Within DFT (r2SCAN), SnPtSr$_{2}$O$_{6}$ in P2$_{1}$/c, #14 is found to have an EFG V$_{zz}$ (Sr) of -5.06 ×10²¹ V/m², an EFG asymmetry parameter η at the Sr site of 0.59, a modulus of the strontium nuclear quadrupole coupling e²Qq/h of 37.3 MHz, a highest Sr NQR frequency of 6.03 MHz, an EFG V$_{zz}$ (Sn) of -0.64 ×10²¹ V/m² and an EFG asymmetry parameter η at the Sn site of 0.92.
MoHf$_{2}$B$_{2}$ in Immm, #71 was studied in DFT (r2SCAN), where its EFG V$_{zz}$ (Hf) equals -7.11 ×10²¹ V/m², its EFG asymmetry parameter η at the Hf site equals 0.06, its modulus of the hafnium nuclear quadrupole coupling e²Qq/h equals 579 MHz, its highest Hf NQR frequency equals 124 MHz, its EFG V$_{zz}$ (Mo) equals -14.9 ×10²¹ V/m² and its EFG asymmetry parameter η at the Mo site equals 0.87.
Within DFT (r2SCAN), Sn$_{5}$Ca$_{4}$Ge$_{2}$ in P2/m, #10 is found to have an EFG V$_{zz}$ (Ge) of -10.3 ×10²¹ V/m², an EFG asymmetry parameter η at the Ge site of 0.24, a modulus of the germanium nuclear quadrupole coupling e²Qq/h of 48.9 MHz and a highest Ge NQR frequency of 8.11 MHz.
PtPd$_{2}$Rh in P6$_{3}$/mmc, #194 was studied in DFT (r2SCAN), where its EFG V$_{zz}$ (Rh) equals 1.50 ×10²¹ V/m², its EFG asymmetry parameter η at the Rh site equals 0.00, its EFG V$_{zz}$ (Pd) equals 2.58 ×10²¹ V/m², its EFG asymmetry parameter η at the Pd site equals 0.00, its modulus of the palladium nuclear quadrupole coupling e²Qq/h equals 41.1 MHz and its highest Pd NQR frequency equals 12.3 MHz.
Eu$_{2}$TeF$_{2}$ in I4/mmm, #139 was studied in DFT (r2SCAN), where its EFG V$_{zz}$ (Eu) equals 5.00 ×10²¹ V/m², its EFG asymmetry parameter η at the Eu site equals 0.00, its modulus of the europium nuclear quadrupole coupling e²Qq/h equals 109 MHz, its highest Eu NQR frequency equals 32.7 MHz, its EFG V$_{zz}$ (Te) equals 2.11 ×10²¹ V/m² and its EFG asymmetry parameter η at the Te site equals 0.00.
AlMgSc$_{2}$ in P4/mmm, #123 was studied in DFT (r2SCAN), where its EFG V$_{zz}$ (Sc) equals -0.12 ×10²¹ V/m², its EFG asymmetry parameter η at the Sc site equals 0.00, its modulus of the scandium nuclear quadrupole coupling e²Qq/h equals 0.613 MHz, its highest Sc NQR frequency equals 0.131 MHz, its EFG V$_{zz}$ (Mg) equals 0.79 ×10²¹ V/m² and its EFG asymmetry parameter η at the Mg site equals 0.00.
Within DFT (r2SCAN), NbV2B4 in Immm is found to have an EFG V$_{zz}$ (Nb) of 3.45 ×10²¹ V/m², an EFG asymmetry parameter η at the Nb site of 0.20, a modulus of the niobium nuclear quadrupole coupling e²Qq/h of 26.7 MHz, a highest Nb NQR frequency of 4.44 MHz, an EFG V$_{zz}$ (V) of -1.97 ×10²¹ V/m² and an EFG asymmetry parameter η at the V site of 0.32.
Within DFT (r2SCAN), Sn$_{3}$In$_{4}$MgBa$_{2}$ in P-4m2, #115 is found to have an EFG V$_{zz}$ (Ba) of 1.59 ×10²¹ V/m², an EFG asymmetry parameter η at the Ba site of 0.83, a modulus of the barium nuclear quadrupole coupling e²Qq/h of 9.10 MHz, a highest Ba NQR frequency of 5.05 MHz, an EFG V$_{zz}$ (Mg) of -0.89 ×10²¹ V/m² and an EFG asymmetry parameter η at the Mg site of 0.00.
Within r2SCAN+rVV10, AlCd$_{2}$NaSe$_{4}$ in I-42m, #121 is found to have an EFG V$_{zz}$ (Na) of 1.03 ×10²¹ V/m², an EFG asymmetry parameter η at the Na site of 0.00, a modulus of the sodium nuclear quadrupole coupling e²Qq/h of 2.58 MHz, a highest Na NQR frequency of 1.29 MHz, an EFG V$_{zz}$ (Cd) of 3.65 ×10²¹ V/m² and an EFG asymmetry parameter η at the Cd site of 0.00.
La$_{6}$GeAs$_{2}$Te$_{3}$ in C2/m, #12 was studied in r2SCAN+rVV10, where its EFG V$_{zz}$ (Ge) equals 1.04 ×10²¹ V/m², its EFG asymmetry parameter η at the Ge site equals 0.47, its modulus of the germanium nuclear quadrupole coupling e²Qq/h equals 4.92 MHz, its highest Ge NQR frequency equals 0.805 MHz, its EFG V$_{zz}$ (As) equals 1.07 ×10²¹ V/m² and its EFG asymmetry parameter η at the As site equals 0.39.
Pd$_{3}$CaB in P2$_{1}$/m, #11 was studied in DFT (r2SCAN), where its EFG V$_{zz}$ (Ca) equals -1.12 ×10²¹ V/m², its EFG asymmetry parameter η at the Ca site equals 0.01, its modulus of the calcium nuclear quadrupole coupling e²Qq/h equals 1.10 MHz, its highest Ca NQR frequency equals 0.237 MHz, its EFG V$_{zz}$ (B) equals 0.36 ×10²¹ V/m² and its EFG asymmetry parameter η at the B site equals 0.86.
In$_{2}$SrBa$_{2}$Sb$_{4}$ in C2/m, #12 was studied in r2SCAN+rVV10, where its EFG V$_{zz}$ (Ba) equals 3.25 ×10²¹ V/m², its EFG asymmetry parameter η at the Ba site equals 0.45, its modulus of the barium nuclear quadrupole coupling e²Qq/h equals 18.6 MHz, its highest Ba NQR frequency equals 9.59 MHz, its EFG V$_{zz}$ (Sr) equals 5.09 ×10²¹ V/m² and its EFG asymmetry parameter η at the Sr site equals 0.13.
Ni$_{3}$FeMo$_{6}$N$_{2}$ in P2$_{1}$, #4 was studied in DFT (r2SCAN), where its EFG V$_{zz}$ (Fe) equals -2.73 ×10²¹ V/m² and its EFG asymmetry parameter η at the Fe site equals 0.14.
Within DFT (r2SCAN), Sn$_{6}$CuCa$_{2}$ in Amm2, #38 is found to have an EFG V$_{zz}$ (Cu) of -2.30 ×10²¹ V/m², an EFG asymmetry parameter η at the Cu site of 0.11, a modulus of the copper nuclear quadrupole coupling e²Qq/h of 12.2 MHz and a highest Cu NQR frequency of 6.13 MHz.
Cu$_{2}$RbCs$_{2}$Br$_{6}$ in P-1, #2 was studied in r2SCAN+U+rVV10, where its EFG V$_{zz}$ (Cs) equals 2.75 ×10²¹ V/m², its EFG asymmetry parameter η at the Cs site equals 0.63, its modulus of the cesium nuclear quadrupole coupling e²Qq/h equals 0.228 MHz, its highest Cs NQR frequency equals 0.047 MHz, its EFG V$_{zz}$ (Rb) equals 4.40 ×10²¹ V/m² and its EFG asymmetry parameter η at the Rb site equals 0.41.
Within r2SCAN+rVV10, Cd$_{2}$Rb$_{3}$Br$_{7}$ in I4/mmm, #139 is found to have an EFG V$_{zz}$ (Cd) of -2.53 ×10²¹ V/m² and an EFG asymmetry parameter η at the Cd site of 0.00.
ScAl in Pbam was studied in DFT (r2SCAN), where its EFG V$_{zz}$ (Sc) equals 0.25 ×10²¹ V/m², its EFG asymmetry parameter η at the Sc site equals 0.89, its modulus of the scandium nuclear quadrupole coupling e²Qq/h equals 1.35 MHz, its highest Sc NQR frequency equals 0.265 MHz, its EFG V$_{zz}$ (Al) equals 1.16 ×10²¹ V/m² and its EFG asymmetry parameter η at the Al site equals 0.52.
Within DFT (r2SCAN), InIr$_{2}$Y$_{4}$Ge$_{4}$ in C2/m, #12 is found to have an EFG V$_{zz}$ (In) of -7.56 ×10²¹ V/m², an EFG asymmetry parameter η at the In site of 0.43, a modulus of the indium nuclear quadrupole coupling e²Qq/h of 141 MHz and a highest In NQR frequency of 23.2 MHz.
Within r2SCAN+U, Ba3Fe2PdO9 in P-3m1 is found to have an EFG V$_{zz}$ (Fe) of -0.15 ×10²¹ V/m² and an EFG asymmetry parameter η at the Fe site of 0.00.
Within DFT (r2SCAN), CoMnP$_{2}$ in P2$_{1}$/m, #11 is found to have an EFG V$_{zz}$ (Mn) of -3.77 ×10²¹ V/m², an EFG asymmetry parameter η at the Mn site of 0.66, a modulus of the manganese nuclear quadrupole coupling e²Qq/h of 30.1 MHz, a highest Mn NQR frequency of 8.43 MHz, an EFG V$_{zz}$ (Co) of -1.14 ×10²¹ V/m² and an EFG asymmetry parameter η at the Co site of 0.57.
Within DFT (r2SCAN), NiY$_{2}$Si$_{3}$ in P6/mmm, #191 is found to have an EFG V$_{zz}$ (Ni) of 0.32 ×10²¹ V/m², an EFG asymmetry parameter η at the Ni site of 0.00, a modulus of the nickel nuclear quadrupole coupling e²Qq/h of 1.24 MHz, a highest Ni NQR frequency of 0.622 MHz, an EFG V$_{zz}$ (Si) of 1.88 ×10²¹ V/m² and an EFG asymmetry parameter η at the Si site of 0.86.
Ba$_{4}$AsI$_{5}$ in C2/m, #12 was studied in r2SCAN+rVV10, where its EFG V$_{zz}$ (As) equals -1.06 ×10²¹ V/m², its EFG asymmetry parameter η at the As site equals 0.91, its modulus of the arsenic nuclear quadrupole coupling e²Qq/h equals 7.95 MHz and its highest As NQR frequency equals 4.50 MHz.
CuMgCa in P2$_{1}$/c, #14 was studied in DFT (r2SCAN), where its EFG V$_{zz}$ (Ca) equals -1.78 ×10²¹ V/m², its EFG asymmetry parameter η at the Ca site equals 0.83, its modulus of the calcium nuclear quadrupole coupling e²Qq/h equals 1.75 MHz, its highest Ca NQR frequency equals 0.348 MHz, its EFG V$_{zz}$ (Mg) equals 1.02 ×10²¹ V/m² and its EFG asymmetry parameter η at the Mg site equals 0.81.
Within DFT (r2SCAN), Zn$_{3}$Nb$_{2}$Y$_{4}$C$_{3}$ in C2/c, #15 is found to have an EFG V$_{zz}$ (Nb) of 3.92 ×10²¹ V/m², an EFG asymmetry parameter η at the Nb site of 0.67, a modulus of the niobium nuclear quadrupole coupling e²Qq/h of 30.3 MHz and a highest Nb NQR frequency of 4.87 MHz.
KLiNp2Te4 in Cmcm was studied in r2SCAN+rVV10, where its EFG V$_{zz}$ (K) equals 0.79 ×10²¹ V/m², its EFG asymmetry parameter η at the K site equals 0.43, its modulus of the potassium nuclear quadrupole coupling e²Qq/h equals 1.15 MHz, its highest K NQR frequency equals 0.591 MHz, its EFG V$_{zz}$ (Li) equals -0.048 ×10²¹ V/m² and its EFG asymmetry parameter η at the Li site equals 0.56.
Within DFT (r2SCAN), Ga$_{3}$PtTa$_{2}$ in P6$_{3}$/mmc, #194 is found to have an EFG V$_{zz}$ (Ta) of -7.74 ×10²¹ V/m², an EFG asymmetry parameter η at the Ta site of 0.00, a modulus of the tantalum nuclear quadrupole coupling e²Qq/h of 593 MHz, a highest Ta NQR frequency of 127 MHz, an EFG V$_{zz}$ (Ga) of -4.07 ×10²¹ V/m² and an EFG asymmetry parameter η at the Ga site of 0.88.
Within r2SCAN+rVV10, Hg$_{2}$CsS$_{2}$Cl in Pmmn, #59 is found to have an EFG V$_{zz}$ (Cs) of 11.8 ×10²¹ V/m², an EFG asymmetry parameter η at the Cs site of 0.28, a modulus of the cesium nuclear quadrupole coupling e²Qq/h of 0.981 MHz, a highest Cs NQR frequency of 0.209 MHz, an EFG V$_{zz}$ (Cl) of 0.96 ×10²¹ V/m² and an EFG asymmetry parameter η at the Cl site of 0.70.
Within r2SCAN+U+rVV10, Co$_{2}$NiO$_{6}$ in Cmce, #64 is found to have an EFG V$_{zz}$ (Ni) of -2.88 ×10²¹ V/m², an EFG asymmetry parameter η at the Ni site of 0.04, a modulus of the nickel nuclear quadrupole coupling e²Qq/h of 11.3 MHz, a highest Ni NQR frequency of 5.65 MHz, an EFG V$_{zz}$ (Co) of 13.5 ×10²¹ V/m² and an EFG asymmetry parameter η at the Co site of 0.04.
AuPt$_{2}$Ni in R-3m, #166 was studied in DFT (r2SCAN), where its EFG V$_{zz}$ (Ni) equals -1.77 ×10²¹ V/m², its EFG asymmetry parameter η at the Ni site equals 0.00, its modulus of the nickel nuclear quadrupole coupling e²Qq/h equals 6.94 MHz and its highest Ni NQR frequency equals 3.47 MHz.
Within DFT (r2SCAN), SnSc$_{2}$ in Pnma, #62 is found to have an EFG V$_{zz}$ (Sn) of 10.8 ×10²¹ V/m² and an EFG asymmetry parameter η at the Sn site of 0.55.
Within r2SCAN+rVV10, In$_{2}$HgSe$_{4}$ in I-4, #82 is found to have an EFG V$_{zz}$ (Se) of -13.3 ×10²¹ V/m² and an EFG asymmetry parameter η at the Se site of 0.39.
Within r2SCAN+U, ordered K$_{2.75}$Li$_{0.25}$MnO$_{4}$ in I-42m, #121 is found to have an EFG V$_{zz}$ (Li) of 0.036 ×10²¹ V/m², an EFG asymmetry parameter η at the Li site of 0.01, a modulus of the lithium nuclear quadrupole coupling e²Qq/h of 0.035 MHz, a highest Li NQR frequency of 0.018 MHz, an EFG V$_{zz}$ (Mn) of 0.41 ×10²¹ V/m² and an EFG asymmetry parameter η at the Mn site of 0.84.